Computed values

Q: What does r2SCAN on HSE06 geometries give for Cu on B's site in BN in F-43m (charge -1, spin 1/2, about Cs symmetry, nucleus: B with 4 N at 1.51 to 1.59 Å, 2.58 Å from the atom with the most spin, mean of 2 alike, the lower in isotropic coupling's size of 2 such) (remark: in a test radical the isotropic part was over 25% off the all-electron value)?
A: The isotropic component of the boron-11 hyperfine interaction is -4.07 MHz and the A_dip(¹¹B) (A∥ = A_iso + 2A_dip) is 0.95 MHz.